DFT results

Compound; Symmetry; Case; Method; Electron affinity [eV]
ordered Sr0.5Ca0.5F2(01-12) slab; R-3m; terminated by 2 F, with SrCa beneath, from the bulk band edges; r²SCAN; 0.6
CsKMo3O10; P-1; (011) surface, ending in O over O and CsO, from the bulk band edges; HSE; 3.2
PbBiO(AsO4); C2/m; (001) face, O-terminated, with As beneath, from the bulk band edges; HSE; 4.8
vlodavetsite (Ca2Al(SO4)2ClF2·4H2O); -; (101) face, terminated by a half-occupied layer of Cl, with H beneath, from the bulk band edges; r²SCAN; 1.5
MgGa2SnN4; I-42m; (101) surface, ending in half a plane of Mg over N, from the bulk band edges; HSE; 3.6
perovskite BaZrS3; Pnma; (010) surface, ending in BaS over S, from the bulk band edges; HSE; 2.8
C8H7CoN3O2S2(011) slab; P-1; S-terminated, with C beneath, from the bulk band edges; HSE; 3.1
Al4TiO8(001) slab; C2/m; O-terminated, with Al beneath, from the bulk band edges; HSE; 5.4
wurtzite-stannite copper zinc tin sulfide(210) slab; -; Cu2ZnSnS4-terminated, with Cu2ZnSnS4 beneath, from the bulk band edges; r²SCAN; 5.0
LaIrO3(010) slab; Pnma; terminated by a half-occupied layer of Ir, with O beneath, from the bulk band edges; r²SCAN; 4.3
Rb2CoF4; I4/mmm; (100) surface, ending in Rb2CoF4 over Rb2CoF4, from the bulk band edges; r2SCAN+U; 1.0
BeCdGe2P4(001) slab; I-4; terminated by a half-occupied layer of P, with BeGe beneath, from the bulk band edges; HSE; 4.2
Zn4BeS5(100) slab; I-4m2; Zn4BeS5-terminated, with Zn4BeS5 beneath, from the bulk band edges; HSE; 3.0
AgMg2InS4(101) slab; I-42m; terminated by a half-occupied layer of Ag, with S beneath, from the bulk band edges; r²SCAN; 4.0
Sr14Al8Ge3; R-3; (10-11) surface, ending in Sr2Al (out of Sr3Al2) over Al, from the bulk band edges; HSE; 2.9
Ca2BiVO6(010) slab; Cmc21; terminated by a half-occupied layer of O, with VO beneath, from the bulk band edges; r²SCAN; 3.7